DFT results

Crystal, Symmetry, Theory, Bulk modulus K [GPa]
ordered MgS0.75Te0.125Se0.125, I-42m, PET-MAD-S 1.6+D3(BJ) (machine-learned potential), 55
Ti4CuGaN2, P-6m2, PET-OMat-S (machine-learned potential), 147
In2GaB7N10, P1, PET-OMat-S (machine-learned potential), 254
S3Se4Te2Y6, P1, MACE-MPA-0+D3(BJ) (machine-learned potential), 28